{"compound": "N2O* → N2* + O*, Ru(0001), 1.9 chd nm⁻² precoverage", "system": "1.59 nm² cell, chd: 1,3-cyclohexadiene", "method": "RPBE//rev-vdW-DF2", "remark": "not checked against measurements", "reaction energy at infinite separation of the adsorbed species [eV]": -2.77}
{"compound": "Si-site Pt complexed with H in the vicinity of the Si(001)–Si3N4 interface", "system": "3.9 Å deep in Si, measured from interface 1", "method": "HSE", "remark": "one site in one model", "net spin polarization N↑ − N↓ in charge state +1 [μB]": 0.00}
{"compound": "SiHCl3* dissociation to SiCl3* + H* on the (10-12) face of Si-terminated TaSi2 carrying 7.9 CH3O per nm²", "system": "cell cross-section 1.53 nm^2", "method": "rev-vdW-DF2", "remark": "this method missed its lab check on clean surfaces' barriers; the layer has a lower arrangement that the search missed; the surface itself rearranges; counts from the reactant's rearranged layer; the search may have missed a lower arrangement of the layer; may include a further rebuilding of the surface; the barrier may be too low, as DFT didn't follow the whole path", "energy of the activated complex relative to the reactant in the gas phase [eV]": 0.10}
{"compound": "amorphous indium-zinc oxide (1:3 In:Zn)", "system": "O atom (bonded to 1 In and 3 Zn; 3.03 Å from the defect) at an O vacancy with one H 3.2 Å away (charge -1; as H on metal; the missing O was bonded to 4 Zn; the metals nearest to the vacant site are Zn at 1.5 Å, Zn at 1.6 Å, Zn at 2.0 Å, Zn at 2.7 Å and Zn at 3.2 Å)", "method": "HSE06 on r2SCAN geometries", "remark": "such values missed their lab check; a learned potential made the glass; it may ionize in a larger cell; metals trap two of the electrons, and in HSE06 such forms are almost never as stable as charge +1", "¹⁷O QCC (C_Q) [MHz]": -2.55}
{"compound": "amorphous In-Ga oxide (In:Ga = 2:1)", "system": "O atom (neighbours In at 2.12 Å (which has 6 O), In at 2.16 Å (5 O), In at 2.20 Å (7 O), In at 2.27 Å (6 O)), defect-free, quenched sample 2, 1 eV broadening, energy scale calibrated to ZnO's measured peak", "method": "LAK with a full core hole on r2SCAN geometries", "remark": "not checked against measurements; a learned potential made the glass", "O K-edge absorption intensity at the top of peak 1 of 3 (as a cross section) [Mb]": 1.03, "O K-edge absorption cross section at the 2nd of 3 peaks [Mb]": 0.84, "O K-edge XANES intensity at the top of peak 3 of 3 (as a cross section) [Mb]": 0.38}
{"compound": "gas-phase formation of PH2SiBr3 and HBr from SiBr4 and PH3 by protonolysis", "method": "PBE0-D3(BJ)//ωB97X-D3(BJ)", "ΔH of reaction at 298 K [kJ mol⁻¹]": 47.6}
{"compound": "surface reaction CoH(PF3)4* → Co(PF3)4* + H* over Si-terminated CoSi2(111) with a preadsorbed H density of 8.1 per nm²", "system": "cell cross-section 1.49 nm^2", "method": "harmonic transition-state theory on optB88-vdW//rev-vdW-DF2", "remark": "the same calculation in rev-vdW-DF2 missed its lab check on clean surfaces' barriers; the layer has a lower arrangement that the search missed; may be too fast, as any rise to the separated fragments isn't counted", "log10 of the forward rate constant in s⁻¹ at 200 °C": 11.1, "log10 of the forward rate constant in s⁻¹ at 300 °C": 11.5, "log10 of the forward rate constant in s⁻¹ at 400 °C": 11.7, "log10(reaction probability per collision from the gas) at 300 °C, site blocking by the layer ignored": 0.0}
{"compound": "dissociation of adsorbed Ni(PF3)4 into adsorbed Ni(PF3)3 and PF3 on the Al/Ni-terminated NiAl(110) surface already bearing 1.8 PF3 per nm²", "system": "cell cross-section 1.64 nm^2", "method": "harmonic transition-state theory on RPBE//rev-vdW-DF2", "remark": "may be too fast, as any rise to the separated fragments isn't counted", "log10(reaction probability per collision from the gas) at 300 °C, site blocking by the layer ignored": -15.9}
{"compound": "amorphous In-Ga-Zn oxide (In:Ga:Zn = 3:2:1)", "system": "O atom (bonded to 4 In; 2.77 Å from the defect) at an O vacancy holding one H (charge +1; as H on metal; the missing O was bonded to 3 In; nearest metals In at 2.0 Å, In at 2.5 Å, In at 3.2 Å, In at 3.3 Å and Ga at 3.5 Å)", "method": "HSE06 on r2SCAN geometries", "remark": "such values missed their lab check; a learned potential made the glass", "¹⁷O QCC (C_Q) [MHz]": -2.90}
{"compound": "a single Mn adatom on Rh(111) under 1.5% of biaxial compression", "method": "transition-state theory on PBEsol", "remark": "not checked against measurements; only a scale, as the barrier is under 3 kT", "rate constant k_hop(250 °C) per path, easiest direction [s⁻¹]": 1.3e+11, "rate constant k_hop(400 °C) per path, easiest direction [s⁻¹]": 2.4e+11}
{"compound": "amorphous indium-gallium oxide (1:2 In:Ga)", "system": "O atom (bonded to 1 In and 2 Ga; 3.45 Å from the defect) at an O vacancy (charge 0; the missing O was bonded to 1 In and 2 Ga; nearest metals In at 1.6 Å, Ga at 1.7 Å, Ga at 2.4 Å, Ga at 3.2 Å and Ga at 3.7 Å)", "method": "r²SCAN", "remark": "not checked against measurements; a learned potential made the glass; with the core hole its sign may differ", "ΔEB(O 1s, initial state) with respect to the pristine-film O average [eV]": 0.34, "O 1s BE shift (initial state only, same atom, defective minus pristine) [eV]": -0.13}
{"compound": "a-HfO2 (6.7 F/nm²)", "system": "surface Hf atom (bonded to 5 O and F, and to F of the adsorbate; 3.3 Å below the adsorbate-free surface's top heavy atom) beside intact adsorbed SiF4, θ = 0.84 nm⁻²", "method": "r2SCAN on r2SCAN+rVV10 geometries", "remark": "one small patch, and a learned potential made the glass; the surface is metastable, as it has a lower form; a bond of the surface opens", "Bader atomic charge q(Hf) in the electronic ground state [e]": 2.68, "QTAIM charge of Hf in the presence of the core hole, including the hole's charge [e]": 2.83}